Computed values

Crystal  Symmetry  Case  Theory  Result
rhombohedral Ba2Mg3In  R-3m, No. 166  on the lattice of Ba2Mg3Al  r²SCAN  density of states within about 0.2 eV of the Fermi level 0.793 states/eV per atom
orthorhombic LaInSiSn  Pmmm, No. 47  -  r²SCAN  density 6.661 g/cm³; mean distance to the nearest neighbour 3.210 Å; lattice constant a 4.504 Å; lattice constant b 4.574 Å; lattice constant c 4.847 Å; mean distance from the Si site to its 12 nearest neighbours 3.283 Å